First-principles data

TaNbTe₂S₂ in P3̄m1, (0001) surface plane
functional: optB86b-vdW
work function: 6.3 eV

La₆Ac₂O₁₀NF in P2/m, spin-unpolarized
functional: r²SCAN
volume: 17 Å³/atom

GeTeSe in Pna2₁
functional: HSE06
calculated band gap: 1.4 eV

NiIr₇ in Fm3̄m
functional: r²SCAN
formation energy: 0.0 eV/atom

BaZn3Al2 in C2
functional: r²SCAN
density: 5.24 g/cm³
energy above competing phases: 37 meV/atom
cohesive energy: 2.51 eV/atom
states at Fermi level: 0.24 per eV per atom

PrScS₃ in Pnma
functional: r²SCAN
shear modulus: 39 GPa
Young's modulus: 101 GPa

MgNi₂₆Pd₂In₈Ga₃N₈ in Pm
functional: r²SCAN
magnetic moment: 0.0 μB/atom

Y₂Zn in Pnma, (110) surface plane
functional: r²SCAN
work function: 3.1 eV

Mg₂SnSe₄ in I4/mmm
functional: r²SCAN+rVV10
magnetic moment: 0.0 μB/atom

Cd₅In₂Sn₅O₁₈ in P2₁/m
functional: r²SCAN
formation energy: -1.7 eV/atom

Ti₄WC₄N in C2/m
functional: r²SCAN
magnetic moment: 0.0 μB/atom

TlBi7V8O32 in P2
functional: r²SCAN
electronic permittivity by r2SCAN: 5.82